Task: estimate the HSE06-D3(BJ)//r2SCAN+rVV10 with a ωB97M-V cluster correction result for the reaction Si-H* + Ru(EtCp)2 → Si-Ru(EtCp)* + EtCpH (Ru(EtCp)2 = bis(ethylcyclopentadienyl)ruthenium) on SiC (4H polytype, (0001) surface, one H bound to each top Si) (0.98 nm² cell) (remark: r2SCAN+rVV10 missed its lab check on barriers; a lower path may exist; on the hexagonally stacked one of this polytype's two terraces; the saddle covers only part of the step; the saddle may be that of another motion).
Answer: E$_{TS}$ − E(separated reactants) 3.08 eV

Task: estimate the r2SCAN+rVV10 result for the reaction O-H* + SiMe3(OEt) → O-SiMe3* + EtOH (first ligand exchange) on α-cristobalite SiO2(101) with 4.9 single silanols per nm² (1.63 nm² cell).
Answer: d(H–O) at the TS (bond formed) 1.00 Å, d(Si–O) at the TS (bond formed) 2.20 Å, TS bond length of the O–H bond that is cleaved 1.68 Å, TS bond length of the Si–O bond that is cleaved 1.82 Å and lower bound on ν$_{imag}$ at the transition state 160 cm^-1

Q: What does ωB97M-V//r2SCAN+rVV10 give for AlMe3 adsorbed on Si(111), with one OH on each top Si atom (coverage 0.87 per nm², intact) (remark: not checked against measurements; an idealized termination; counts from the monomer, though the vapour can be largely dimers)?
A: The adsorption energy (negative if bound) is -1.12 eV.

Q: What does transition-state theory on rev-vdW-DF2//r2SCAN+rVV10 give for (cyclopentadienyl)tris(dimethylamido)hafnium adsorbed on Cu (111), bare (0.88 nm² cell) (remark: this method missed its lab check on desorption; crowded by its periodic images)?
A: The log10[k$_{des}$,mol (s⁻¹)] at 150 °C is 12.6.

Task: estimate the LAK ΔSCF on r2SCAN geometries result for an O atom (neighbours Zn at 1.89 Å (which has 4 O), In at 2.14 Å (6 O), Zn at 2.20 Å (5 O), In at 2.21 Å (6 O)) in amorphous-phase InGaZnO$_{4}$ (defect-free, quenched sample 3) (remark: not checked against measurements; a learned potential made the glass).
Answer: O 1s XPS binding energy shift vs. the mean over O atoms in the defect-free film -0.70 eV

Q: What does r2SCAN+rVV10 give for one Ga atom on free-standing graphene with a four-atom hole (one C and its three neighbours) (where it lands)?
A: The Q$_{B}$(Ga) is 0.59 e, the m$_{Hirshfeld}$(Ga) is 0.00 μB, the total spin moment M$_{tot}$ is 0 μB and the nearest-neighbor Ga–C distance is 2.41 Å.

Q: What does r2SCAN + T-matrix and Boltzmann transport give for the F$_\text{O}$ defect in monoclinic hafnium(IV) oxide (P2$_{1}$/c, monoclinic) (threefold O site, charge +1, no free-carrier scattering, 1e20 defects/cm³, averaged over directions) (remark: this method missed its lab check on dopants that give free carriers; the defect's scattering is probably a little low; the host's anharmonic force constants fit less well than usual)?
A: The k$_{L}$ (T = 200 K) is 20.2 W m-1 K-1, the k$_{L}$ (T = 400 K) is 9.22 W m-1 K-1 and the k$_{L}$ (T = 600 K) is 6.19 W m-1 K-1.

Q: What does harmonic transition-state theory on RPBE//rev-vdW-DF2 give for the reaction W(cyclo[CCHCHCHCH])(Cp)* → W(Cp)* + cyclo[CCHCHCHCH]* on W(110)?
A: The log10 of the forward rate coefficient in s⁻¹ at 200 °C is 3.9, the log10 of the forward rate coefficient in s⁻¹ at 300 °C is 5.5, the log10 of the forward rate coefficient in s⁻¹ at 400 °C is 6.6 and the log10 of the reverse rate coefficient in s⁻¹ per surface site at 300 °C, for unit coverages of the reacting species is 7.8.

Task: estimate the scalar-relativistic r2SCAN result for an isolated neutral O–F atom pair (lowest electronic state found, classical scattering by the repulsive part of the potential, by centre-of-mass energy) (remark: not checked against measurements; the basis may hold a barely bound electron too tightly).
Answer: momentum-transfer cross section at 100 eV 1.32 Å², momentum-transfer cross section at 300 eV 0.748 Å², momentum-transfer cross section at 1000 eV 0.324 Å² and momentum-transfer cross section at 3000 eV 0.114 Å²

Q: What does HSE06 ΔSCF give for an O atom (bonded to 1 H at 0.97 Å, 1 Al at 1.96 Å and 2 In at 2.19 to 2.46 Å; bonded to the added H; 0.5 Å into the amorphous Al2O3 from the interface) at interstitial H (charge +1; 1.2 Å into the amorphous Al2O3 from the interface) in a stack of a-Al$_{2}$O$_{3}$ on a-In$_{3}$GaZn$_{2}$O$_{8}$ (remark: atoms' shifts narrowly missed their lab check; one small model of the interface; includes a wider rearrangement of the stack; includes this model's interface dipole)?
A: The O 1s chemical shift from the average binding energy in the bulk-like region of the amorphous In$_{3}$GaZn$_{2}$O$_{8}$ in the absence of the defect is 2.11 eV.

Task: estimate the scalar-relativistic LDA result for an isolated neutral Nb–I atom pair (lowest electronic state found, relative to the separate atoms) (remark: not checked against measurements).
Answer: two-body interaction energy at 1.4 Å separation 53.55 eV, two-body interaction energy at 1.5 Å separation 34.81 eV, two-body interaction energy at 1.6 Å separation 21.92 eV, two-body interaction energy at 1.8 Å separation 7.212 eV, two-body interaction energy at 2 Å separation 0.515 eV and two-body interaction energy at 2.2 Å separation -2.624 eV

Q: What does r2SCAN ΔSCF on r2SCAN+rVV10 geometries give for a surface Co atom (bonded to 9 Co, and to O of the adsorbate; 0.1 Å above the adsorbate-free surface's top heavy atom; one of 3 alike) beside reacted MoO2Cl2 (split into ClMoO2 (on Co) and Cl (on Co)) on bare (0001)-oriented cobalt surface (coverage 1.19 per nm²) (remark: its lab check passed, but had no case like this; its calibration, in a metal, may not carry over; other products may be lower; about the mean of a spin-split line)?
A: The Co 2p3/2 XPS peak position on a Fermi-referenced binding-energy scale calibrated with one measured line is 778.27 eV.